[transition-state theory on RPBE//r2SCAN+rVV10] a-SiO2 (4.1 OH/nm²), reaction O-H* + O-Ta(NtBu)(NMe2)2* → (O)2Ta(NtBu)(NMe2)* + HNMe2 (later ligand exchange; following O-H* + Ta(NtBu)(NMe2)3 → O-Ta(NtBu)(NMe2)2* + HNMe2; the grafted Ta is bonded to one O of the surface), 1.45 nm² cell (remark: r2SCAN+rVV10 missed its lab check on barriers; may be largely strain; one patch of a glass that a learned potential made): log₁₀ k at 100 °C (barrier crossing, k in s⁻¹) = 8.9, log₁₀ k at 200 °C (barrier crossing, k in s⁻¹) = 9.5, log₁₀ k at 300 °C (barrier crossing, k in s⁻¹) = 9.9, log₁₀ k at 400 °C (barrier crossing, k in s⁻¹) = 10.2